Simulation summary

Q: What does r2SCAN+rVV10 give for a free-standing (001) film of 6 cation layers cut from monoclinic (P21/c) HfO2 (2×1 cell, bare, doped with 2 Sc for Hf and 1 O vacancy per 53 Å² cell, dopants in the outermost cation layer) (remark: not checked against measurements)?
A: The solution energy of scandium for host + bixbyite Sc$_2$O$_3$ → Sc-doped host + monoclinic HfO$_2$ is -0.166 eV per Sc and the doping-induced shift of the dopant-side vacuum level relative to the far-side vacuum level is -0.26 eV.